Sb_6 cluster on TiN(111) with NH at 100% of the next-layer N sites, lowest heaped or upright form
functional: r2SCAN+rVV10
remark: an idealized termination
shortest Sb-Sb distance within the cluster: 2.84 Å
shortest distance to a surface H atom: 2.87 Å
net Bader charge on the cluster: -0.26 e
net Hirshfeld spin moment on the cluster: 0.6 μB
adhesion energy against the free cluster frozen in this shape (positive if bound): 1.17 eV